DFT results

[PBEsol] AuCa5Zn4 in P4/mmm: density of states within about 0.4 eV of the Fermi level = 0.660 states/eV per atom
[HSE12s] CdNaO2Rb in C2/c, (001)-oriented surface, 7.2 Å film: calculated smallest direct gap = 2.701 eV
[N12-SX] AgCaLaSe3 in P21/m: calculated smallest direct gap = 1.575 eV
[rev-vdW-DF2] S4SeTeW3 in Imm2: volume = 20.2 Å³ per atom
[PBEsol] CdMgS3Zn in P63mc, (10-10)-oriented surface, 3.4 Å film: electron affinity = 3.60 eV
[PET-OMat-S+D3(BJ) (machine-learned potential)] Br6Li2Pd in P-31m, Li_{Br}^{0}, 27-atom cell, from the pure elements: formation energy = -1.15 eV
[r²SCAN+rVV10] alpha-O2Te in P41212, Ir_{Te}, 1 in 8: net spin moment of the cell = 1 μB, largest spin moment on one atom = 0.529 μB
[r²SCAN] RhRu5 in R32, (10-10)-oriented surface, 5.4 Å film: calculated band gap = 0.00 eV